First-principles data

When CrMn2GaN (space group No. 25) is calculated with PW91 (remark: doubtful), the magnetic moment is 0.4 μB per atom. We ran PET-MAD-S 1.6 (machine-learned potential) on Mg10Al3In (space group No. 8) and found that its volume is 22 Å³ per atom. When an atomically thin sheet of gallium monosulfide is calculated with DFT-PBEsol, the ionization energy is 6.0 eV. We ran DFT (LDA) on Sr4Bi3 (space group No. 220) (remark: doubtful: the average over energy may be far from the value at the Fermi level itself, and can even change the other way) and found that its density of states within about 0.4 eV of the Fermi level is 0.530 states/eV per atom. We ran DFT-PBE on Ta2TiVC4 (space group No. 12) (uniaxial strain ∥ [010]: +2%) and found that its density of states within about 0.2 eV of the Fermi level is 0.413 states/eV per atom. We ran LAK on SnGeO4 (space group No. 88) and found that its computed band gap is 1.8 eV. We ran DFT-PBE on a sheet of HfTiSe6 (remark: doubtful) and found that its work function is 5.1 eV. When ScGe2SbS5 (space group No. 156) is calculated with DFT (LDA) (remark: doubtful), the electron effective mass is 0.73 electron masses.